When V2Ti3Si3 in P6_3/mcm is calculated with r2SCAN, the logarithmic derivative of the magnetic moment with respect to volume is 5.89 and the modulus of hydrostatic compression is 160 GPa.
When V2Tl5Cl12 in P-1 is calculated with r2SCAN+U+rVV10, the largest on-site spin moment (sphere-integrated) is 1.51 μB.
When YAtCl2 in C2/m is calculated with r2SCAN+rVV10, the minimum yttrium–chlorine bond distance d_min is 2.64 angstrom and the minimum yttrium–astatine bond distance d_min is 3.11 angstrom.
When SnPdRhCa in F-43m is calculated with r2SCAN, the modulus of rigidity is 21.3 GPa, the E-modulus is 60.0 GPa, the negative ratio of transverse to axial strain is 0.41, the theoretical density is 8.38 g cm⁻³, the modulus of hydrostatic compression is 112 GPa and the elastic anisotropy (universal index) is 5.8.
We ran r2SCAN on Ru2Y2Ge2C in C2/m and found that its R(450 nm) is 43 %, its R(550 nm) is 45 %, its R(633 nm) is 45 % and its R(650 nm) is 45 %.
When GaZn2Hf in P4/mmm is calculated with r2SCAN, the plasma energy ħω_p is 5.38 eV, the rms Fermi velocity ⟨v_F²⟩^(1/2) is 8.22 ×10⁵ m/s, the ρ0 × λ is 14.9 ×10⁻¹⁶ Ω m², the lowest plasma frequency ωp is 4.97 eV, the max. plasma freq. is 5.58 eV and the electrical resistivity times electron mean free path (ρ·λ) for transport along the best axis is 13.9 ×10⁻¹⁶ Ω m².
When HfMg5 in P4/mmm is calculated with r2SCAN, the 5d-projected local density of states at the Fermi level per eV per hafnium atom is 1.19.
We ran r2SCAN on PdGe2 in Pnnm and found that its real part of the dielectric function at 633 nm is 8.4 and its absorptive part ε2 of the complex permittivity for 633 nm light is 20.
When NbNaCsF6 in P-31c is calculated with r2SCAN, the net magnetization is 0.11 μB/atom.
When IrAlLaO6 in P-31c is calculated with r2SCAN, the single-crystal elastic constant C11 is 263 GPa, the single-crystal elastic constant C12 is 128 GPa, the single-crystal elastic constant C13 is 104 GPa, the single-crystal elastic constant C33 is 194 GPa, the single-crystal elastic constant C44 is 57.0 GPa and the single-crystal elastic constant C15 is 25.3 GPa.
When Ga3PTe3 in Cm is calculated with r2SCAN+rVV10, the single-crystal elastic constant C44 is 32.0 GPa, the single-crystal elastic constant C55 is 29.1 GPa, the single-crystal elastic constant C66 is 19.1 GPa, the single-crystal elastic constant C15 is -3.4 GPa, the single-crystal elastic constant C25 is 5.9 GPa and the single-crystal elastic constant C35 is -11.0 GPa.
We ran r2SCAN+rVV10 on SrV2O2F8 in C2/m and found that its theoretical density is 3.36 g cm⁻³.
We ran r2SCAN on Ca4RhGa in C2/c and found that its real part of the dielectric function at 633 nm is -6.5 and its absorptive part ε2 of the complex permittivity for 633 nm light is 12.
When Bi2Pd3 in Ibam is calculated with r2SCAN, the lightness (L*) is 81, the a* is 2, the b* is 1 and the colour coordinate C* (CIELAB) is 2.
When NpBi2Na3Se6 in C2/m is calculated with r2SCAN+rVV10, the m*_DOS (electrons) is 1.5 m_e, the effective density of states in the conduction band at 300 K is 4.8e+19 cm⁻³, the gap to the next-higher conduction band in the same spin channel is 0.25 eV, the hole mass is 22 m_e, the hole density-of-states effective mass is 11 m_e and the valence-band effective DOS at 300 K is 9.3e+20 cm⁻³.
We ran r2SCAN on Pd3IrCa2Ge4 in P-4m2 and found that its width of the photon-energy range with hyperbolic dispersion is 0.00 eV and its average interband contribution to Im(ε) in the 800–2500 nm range is 36.
When InZn2Zr in P4/mmm is calculated with r2SCAN, the ε2^inter(3 eV) is 16 and the ε2^inter(5 eV) is 13.
When AlH3 in Fd-3m is calculated with r2SCAN, the single-crystal elastic constant C11 is 76.5 GPa, the single-crystal elastic constant C12 is 18.4 GPa and the single-crystal elastic constant C44 is 39.2 GPa.
We ran r2SCAN+rVV10 on Bi3Ba2 in Immm and found that its modulus of rigidity is 18.3 GPa, its E-modulus is 47.1 GPa, its negative ratio of transverse to axial strain is 0.29, its theoretical density is 7.78 g cm⁻³, its modulus of hydrostatic compression is 36.9 GPa and its elastic anisotropy (universal index) is 0.65.
When SnCo2P in Pmmn is calculated with r2SCAN, the modulus of rigidity is 83.9 GPa, the E-modulus is 215 GPa, the negative ratio of transverse to axial strain is 0.28, the theoretical density is 8.06 g cm⁻³, the modulus of hydrostatic compression is 163 GPa and the elastic anisotropy (universal index) is 0.18.
We ran r2SCAN+rVV10 on GeTeSe in C2/m (remark: elastically unstable) and found that its single-crystal elastic constant C46 is 2.2 GPa.
When C12H24Cl4CuN6O8S2 in P-1 is calculated with r2SCAN+rVV10, the mh* along b is 2.3 m_e.
We ran r2SCAN on Sc4SiSe3 in I4/mmm and found that its ρλ along the worst axis is 27.2 ×10⁻¹⁶ Ω m².
When C12H32N2O9 in C2 is calculated with r2SCAN+rVV10 shifted to the HSE06 gap, the refractive index along the c axis at 589 nm is 1.54, the refractive index along the a axis at 589 nm is 1.55 and the real part of the refractive index for E ∥ b at 589 nm is 1.58.